Computed values

We ran OFR2 on Zr4TiIn in P4/mmm and found that its density of states within about 0.2 eV of the Fermi level is 1.187 states/eV per atom.

We ran MS0 on HfRh₂Zn in Fm3̄m, no. 225 and found that its energy of formation is -0.90 eV per atom.

We ran DFT-PBEsol on AgCaYF₆ in P3, no. 143 and found that its elastic constant C33 is 160.6 GPa, its elastic constant C44 is 40.17 GPa, its Poisson's ratio (Hill average) is 0.324, its longitudinal speed of sound in a polycrystal is 5.236 km/s, its transverse speed of sound in a polycrystal is 2.674 km/s and its elastic Debye temperature is 384.8 K.

We ran DFT-PBEsol on Y2Si in Cmcm and found that its energy of formation is -0.60 eV per atom.